A neutral Al-on-Ru antisite (site 2 of 2) in Ru3CoNi2Al6 (space group I4/mmm) (24-atom cell, from the pure elements) was studied in LAK (remark: doubtful: it includes the strain energy of another functional's geometry), where its defect formation energy equals 2.29 eV.

A neutral vacant W site in cubic V3W intermetallic (space group Fm-3m, no. 225) (32-site supercell, μ_W at the W-rich limit) was studied in BEEF-vdW (remark: doubtful: it includes the strain energy of another functional's geometry), where its defect formation energy equals 3.06 eV.